| formula | space group | case | functional | remark | calculated band gap [eV] | measured |
|---|---|---|---|---|---|---|
| Nb2Al | I4/mmm | - | DFT-LDA | - | 0.0 | Nb2Al (phase not stated): band gap = 0 eV (metallic, no gap) |
| HgMg3Te4 | Amm2, No. 38 | - | DD-RSH-CAM | - | 2.1 | - |
| tetragonal rutile SnO2 | - | -4.5% uniaxial strain along [110], other dimensions held | mBEEF | - | 2.2 | SnO2 (P42/mnm): band gap = 3.5 eV (n-type electrode) |
| InAlAsBi | P-4m2, No. 115 | on the lattice of InAlAsSb | M08-HX | - | 2.3 | - |
| LaCoIrGe2 | I-4m2, No. 119 | - | HISS | - | 0.0 | - |
| MgSn | Pm-3m | on the lattice of InSn | rVV10 | - | 0.0 | - |
| YCuAl | C2/m, No. 12 | on the lattice of YCuZn | HSEsol | - | 0.0 | - |
| FeSi-type CoSi | - | - | SG4 | - | 0.0 | - |
| antiperovskite Sr3SnO | Pm-3m, No. 221 | - | r2SCAN meta-GGA | doubtful: the gap is so narrow that the bands may be crossed or inverted | 0.1 | - |
| Zn4HgO5 | I4/m, No. 87 | - | LAK | doubtful: so small a gap may close between the k-points | 0.0 | - |
| InGaS2Se | Cm, No. 8 | +2.25% biaxial strain in the (001) plane | HSE06 hybrid DFT | - | 1.4 | - |
| SrTiO3 | Imma, No. 74 | - | HSE06 hybrid DFT | - | 3.4 | SrTiO3 (cubic perovskite): band gap = 3.3 eV (stated as direct at zone centre) |
| MgCd2STe2 | P3m1, No. 156 | - | DFT-LDA | - | 0.6 | - |
| TiCoNiGa | I-4m2, No. 119 | at 4 GPa | r2SCAN meta-GGA | - | 0.0 | - |
| Nb4SnC2P | P-6m2, No. 187 | on the lattice of Nb4GaC2P | HSE06 hybrid DFT | - | 0.0 | - |
| AgAuCdGeTe4 | I-4 | - | HSE06 hybrid DFT | - | 0.4 | - |